compound, space group, case, functional, remark, result
Fe2GaSi, P4/mmm, -, r²SCAN+rVV10, doubtful, spin polarization near EF -18.62 %
trigonal magnesium orthosilicate, "P3̄m1, trigonal", "molybdenum-for-silicon substitution, 1 in 6", hybrid DFT (HSE06), -, substitutional energy 4.94 eV
PbClI, P3m1, "sheet, 2 layers", r²SCAN+rVV10, -, calculated lowest direct bandgap 3.231 eV
Y2GeAs, Cmcm, "(001) surface, 7.9 Å film", DFT-PBEsol, -, vacuum work function 3.43 eV